Calculated properties

Compound	System	Method	Remark	Result
vitreous GeO2	one triplet O2 molecule, at one cell's bottleneck, in a ring of 7 Ge and 7 O atoms, centred 2.24 Å from the nearest atom of the undisturbed glass, closest contact O to O 2.53 Å	transition-state theory on r2SCAN+rVV10	not checked against measurements; a learned potential made the glass; the search can miss sites where the gas takes an electron or reacts; uncertain by an order of magnitude or more; a real film may be far more permeable	cell-specific log10 permeability (mol/(m s Pa), dilute gas, T = 25 °C) -22.6; cell-specific log10 permeability (mol/(m s Pa), dilute gas, T = 200 °C) -19.8; cell-specific log10 permeability (mol/(m s Pa), dilute gas, T = 400 °C) -18.3
vitreous TiO2	one N2 molecule, one amorphous cell, at the diffusion path's bottleneck, nearest atom 1.57 Å from its center in the gas-free matrix, minimum penetrant–matrix distance N–O 2.17 Å	transition-state theory on r2SCAN+rVV10	not checked against measurements; a learned potential made the glass; bonds of the glass change; the gas only turns or shifts at the saddle; the barrier is only a lower bound for its path; a lower path may be missing; uncertain by an order of magnitude or more; a real film may be far more permeable	cell-specific log10 permeability (mol/(m s Pa), dilute gas, T = 25 °C) -89.4; cell-specific log10 permeability (mol/(m s Pa), dilute gas, T = 200 °C) -62.1; cell-specific log10 permeability (mol/(m s Pa), dilute gas, T = 400 °C) -48.2
vitreous Hf2Si2O5N2	one Ar atom	transition-state theory on PBE0-D3(BJ) on r2SCAN+rVV10 geometries	not checked against measurements; a learned potential made the glass; uncertain by an order of magnitude or more; a real film may be far more permeable; in some cells what the saddle joins is unconfirmed, or the top is approximate, as no saddle converged	base-10 logarithm of the dilute-gas permeability P in mol/(m s Pa) at 25 °C, median across 5 cells -74.2; base-10 logarithm of the dilute-gas permeability P in mol/(m s Pa) at 200 °C, median across 5 cells -52.1; base-10 logarithm of the dilute-gas permeability P in mol/(m s Pa) at 400 °C, median across 5 cells -40.9; base-10 logarithm of the dilute-gas permeability P in mol/(m s Pa) at 900 °C, median across 5 cells -29.6
vitreous MgAl2O4	one He atom, at one cell's bottleneck, in a ring of 3 Al, 1 Mg and 4 O atoms, centred 1.68 Å from the nearest atom of the undisturbed glass, closest contact He to Al 1.93 Å	transition-state theory on r2SCAN+rVV10	not checked against measurements; a learned potential made the glass; uncertain by an order of magnitude or more; a real film may be far more permeable	cell-specific log10 permeability (mol/(m s Pa), dilute gas, T = 25 °C) -40.7; cell-specific log10 permeability (mol/(m s Pa), dilute gas, T = 200 °C) -30.7; cell-specific log10 permeability (mol/(m s Pa), dilute gas, T = 400 °C) -25.6